Calculated properties

We ran ωB97M-V/SMD//B3LYP-D4 on aqueous H2O2 oxidation, with NH3 participating, of the Si–Ge bond in a cluster mimicking SiGe (Si(GeH3)3-GeH3) (3 additional explicit water molecules, 1 M preassociated etchant, stepwise oxidation) (remark: this method missed its lab check; ωB97M-V's barriers for Ge and SiGe are far above those from measured etch rates) and found that its Gibbs energy barrier at 25 °C (largest rise from the reactants or any minimum reached first) is 99.3 kJ/mol and its log10 of the Eyring rate per bond in s⁻¹ (25 °C, 1 mol/L of preassociated etchant) is -4.6.
We ran r2SCAN+rVV10 on the Wulff shape of monoclinic (P21/c) ZrO2 (with water at a chemical potential of -1.5 eV from a free molecule's energy at 0 K, built from the faces (-101), (-111), (001), (010), (011), (100), (101), (110), (111)) (remark: not checked against measurements) and found that its area share of the (101) faces is 3 %.
We ran r2SCAN on r2SCAN+rVV10 geometries on the reaction P=O + H2 → P(H)-OH of one molecule with one P=O bond in BPSG (Si28B6P4O75 model, Si:B:P = 14:3:2) (at one 1.46 Å bond picked as typical, with the attacked P bonded to 4 O, and the double bond's O to 1 P) (remark: not checked against measurements; the glass is a bond-switching model) and found that its energy of the molecule beside the bond before it reacts (relative to the free gas and the empty glass) is -0.01 eV.
We ran r2SCAN+rVV10//rev-vdW-DF2 on adsorbed atomic H on Al-terminated Al3Ta(110) precovered with 15.8 × 10¹⁴ Ta atoms/cm² (cell cross-section 1.4 nm^2) (remark: the same calculation in rev-vdW-DF2 missed its lab check on clean surfaces) and found that its formation energy (against H2(g)) is -1.27 eV and its change in adsorption energy from the clean surface (positive if weaker) is -1.32 eV.
We ran r2SCAN on a Zn atom (bonded to 4 O; 3.99 Å from the defect) at interstitial H (charge -1; as H on metal; nearest metals Zn at 1.6 Å, Ga at 1.8 Å, In at 3.1 Å, In at 3.3 Å and In at 3.3 Å) in amorphous multicomponent oxide with In, Ga and Zn cations in a mole ratio of 3:1:1 (remark: such values missed their lab check; a learned potential made the glass; usually not the lowest form at this charge) and found that its quadrupole coupling C_Q of ⁶⁷Zn is 22.9 MHz and its field-gradient asymmetry η is 0.68.
We ran RPBE on r2SCAN geometries on vacancy-assisted cadmium migration in tantalum nitride [P-6m2, No. 187] (N-site substitutional–vacancy pair, vacancy also on the N site) (remark: not checked against measurements; may not be converged with the cell's size; a structure wasn't relaxed in its final electronic state; the host rearranges differently round the pair and the lone vacancy) and found that its solute-vacancy binding energy (positive if they attract) is 0.90 eV.
When an In atom (neighbours O at 2.06, 2.19, 2.22, 2.24 and 2.25 Å; H at 1.84 Å; nearest metal In at 3.02 Å; 1.84 Å from the defect) at an O vacancy holding two H (charge 0; as two H on metals; the missing O was bonded to 2 In and 2 Zn; nearest metals Zn at 1.9 Å, In at 2.4 Å, Zn at 2.6 Å, In at 2.8 Å and Zn at 3.0 Å) in amorphous InZnO_x (In/Zn = 1/2) is calculated with r2SCAN (remark: such values missed their lab check, which had only other elements; a learned potential made the glass), the quadrupole coupling C_Q of ¹¹⁵In is 162 MHz and the field-gradient asymmetry η is 0.34.
When an In atom (bonded to 6 O; 3.66 Å from the defect) at interstitial H (charge -1; as a hydroxyl; nearest metals Zn at 2.3 Å, Zn at 2.3 Å, Zn at 2.6 Å, In at 2.6 Å and In at 2.6 Å) in amorphous InZnO_x (In/Zn = 1/5) is calculated with r2SCAN (remark: not checked against measurements; a learned potential made the glass; metals trap two of the electrons, and in HSE06 such forms are almost never as stable as charge +1; without the cell's charged background, about 0.2 eV higher per unit of positive charge; with the core hole its sign may differ), the initial-state In 1s binding-energy shift (relative to its element's mean in the defect-free film) is -0.06 eV and the initial-state In 1s binding-energy shift (relative to the same atom without the defect) is -0.29 eV.
When an In atom (with a share of the trapped electrons; neighbours O at 2.06, 2.16 and 2.19 Å; nearest metal Ga at 2.66 Å; 1.88 Å from the defect) at an O vacancy holding one H (charge -1; as H on metal; the missing O was bonded to 1 In, 1 Ga and 1 Zn; nearest metals Ga at 1.5 Å, In at 1.9 Å, Zn at 2.4 Å, Ga at 3.4 Å and Ga at 3.6 Å) in amorphous multicomponent oxide with In, Ga and Zn cations in a mole ratio of 2:1:1 is calculated with r2SCAN (remark: not checked against measurements; a learned potential made the glass; it may ionize in a larger cell; metals trap two of the electrons, and in HSE06 such forms are almost never as stable as charge +1; without the cell's charged background, about 0.2 eV higher per unit of positive charge; with the core hole its sign may differ), the initial-state In 1s binding-energy shift (relative to its element's mean in the defect-free film) is -0.07 eV and the initial-state In 1s binding-energy shift (relative to the same atom without the defect) is 0.15 eV.
We ran HSE06-D3(BJ)//r2SCAN+rVV10 on the etch step *GaF + HF(g) → *GaF-F + H (on 1 O), where F is shared with Ga (HF splitting its H-F bond; once the site has reacted with 1 HF) on clean (010) face of beta-Ga2O3 (supercell cross-section 1.37 nm²) (remark: not checked against measurements; a surface atom is also pulled from its site; the surface is metastable, as it has a lower form) and found that its reaction energy (from the separated reactants to the product) is -1.10 eV.
When gold substituting for germanium in tetragonal germanium dioxide (charge -1, S = 1, approximately D2h symmetry) is calculated with DD-PBE0 on HSE06 geometries, the net spin on all the Au atoms is 1.05 electrons, the net spin on all the Ge atoms is 0.02 electrons and the net spin on all the O atoms is 0.93 electrons.
When an O atom (in ClMoO2; bonded to Mo, and to Mo of the surface) of the adsorbed product of the step MoO2Cl2 → MoO2Cl* + Cl* on 0.5 ML O(3-fold hollow)/Mo(110)-(2×1) (surface coverage 0.89 nm⁻²) is calculated with r2SCAN ΔSCF on r2SCAN+rVV10 geometries (remark: its lab check passed, but had no case like this; the product may have lower forms), the core-level O 1s binding energy (from the Fermi level, calibrated to one measured line) is 530.13 eV.
We ran ωB97M-V//r2SCAN+rVV10 with a CCSD(T) cluster correction on the reaction GeH3SiH3(g) + H* → GeH3* + SiH4(g) (exchange with a surface group; the two bonds swap partners) at a surface Sn atom next to Ge on Ge(001) surface with a 2×1 surface unit cell and H termination (periodic surface cell, 2.56 nm²) (remark: not checked against measurements; the path's product lies well above the lowest) and found that its reaction energy (from the separated reactants to the separated products) is 0.68 eV, its reaction energy (from the separated reactants to the adsorbed products, before desorption) is 0.49 eV and its desorption energy of the gaseous product is 0.19 eV.
When 3C-SiC (F-43m) with Mn on 3.12% of the C sites (1.5×10²¹ cm⁻³) (periodic array of neutral dopants, at the undoped r2SCAN lattice, site symmetry m, no spin-orbit coupling) is calculated with HSE06 on r2SCAN geometries (remark: not checked against measurements; another form is close in energy, and other methods may prefer it), the computed mean energy of the lowest minority-spin impurity band in the gap (above the valence band edge) is 0.37 eV, the computed bottom of the lowest minority-spin impurity band in the gap (above the valence band edge) is 0.30 eV, the computed top of the lowest minority-spin impurity band in the gap (above the valence band edge) is 0.54 eV, the filling of the lowest minority-spin impurity band in the gap is 100 %, the share on Mn of the lowest minority-spin impurity band in the gap is 50 % and the share on Mn's neighbors of the lowest minority-spin impurity band in the gap is 17 %.
We ran rev-vdW-DF2 on IrCl3 adsorbed on Si-terminated IrSi(011) (axes b < a < c) carrying 7.6 preadsorbed Si per nm² (cell cross-section 1.57 nm^2) (remark: this method missed its lab check on clean surfaces; an adsorbed state may be short-lived; it may split as it lands) and found that its adsorption energy (negative if bound) is -6.38 eV.
When S migration along the N-terminated Cu(111)/TiN(111) coincidence interface (lattices matched 4:3 by surface cells, in-plane rotation 30°, TiN lattice strained to fit by -2.4% and -2.4%) is calculated with PBEsol (remark: the same calculation in r2SCAN missed its lab check; an idealized interface), the segregation energy from its most stable site in bulk Cu (negative if bound) is -0.02 eV.